Calculated properties

tetragonal GaRu (space group P4/mmm, tetragonal), neutral point defect v_Ru, -1.5% biaxial (001) strain, 32-atom supercell, Ga-rich conditions / SOGGA11 (remark: doubtful: it includes the strain energy of another functional's geometry) / E_f: -0.43 eV
tetragonal GaIn2Zr (space group I4/mmm, tetragonal), neutral point defect v_Zr, 36 atoms per supercell, pure elements as reference / MACE-MPA-0 (machine-learned potential) / E_f: 2.24 eV
tetragonal Ag4MgY3 (space group P4/mmm, tetragonal), neutral point defect v_Y (site 1 of 3), 32 atoms per supercell, pure elements as reference / GGA-PBEsol / E_f: 1.90 eV
tetragonal FeNb4Ta3 (space group P4/mmm, tetragonal), neutral point defect v_Fe, 32 atoms per supercell, pure elements as reference / GGA-PBEsol / E_f: 2.08 eV
monoclinic Hf3MoV8 (space group Cm, monoclinic), neutral point defect Va_Hf (next to 3 Hf, 1 Mo and 12 V), 36 atoms per supercell, pure elements as reference / GGA-PBEsol (remark: doubtful: it relaxed to a cell whose proportions differ from the given one's by over 8%) / E_f: 4.37 eV
ZrRuCoGa (space group F-43m), neutral Zr-on-Ga antisite, 32-atom cell, from the pure elements / GGA-PBEsol / E_f: 0.75 eV
Sn2GeSi5 (space group P3m1), neutral Si interstitial, 64-atom cell, from the pure elements / r²SCAN (remark: doubtful) / E_f: 2.75 eV
PdCo7Si2Ge2 (space group Pm), neutral Co vacancy (site 2 of 7), 24-atom cell, from the pure elements / GGA-PBEsol / E_f: 0.92 eV
tetragonal CuSeTl (space group P4/nmm, tetragonal), neutral point defect v_Se, 24 atoms per supercell, pure elements as reference / HSE06 (remark: doubtful: it includes the strain energy of another functional's geometry) / E_f: 2.05 eV
trigonal Au2CoCuSn4 (space group P3m1, trigonal), neutral point defect v_Au (next to 1 Au, 1 Cu and 6 Sn), 32 atoms per supercell, pure elements as reference / GGA-PBEsol / E_f: 0.79 eV
orthorhombic In4NP3 (space group Amm2, orthorhombic), neutral point defect v_In (next to 4 P), 32 atoms per supercell, pure elements as reference / HSE06 (remark: doubtful: it includes the strain energy of another functional's geometry) / E_f: 2.07 eV
tetragonal Ba2Ir2SiSn (space group P4mm, tetragonal), neutral point defect v_Si, 24 atoms per supercell, pure elements as reference / vdW-DF-C09 (remark: doubtful: it includes the strain energy of another functional's geometry) / E_f: 4.06 eV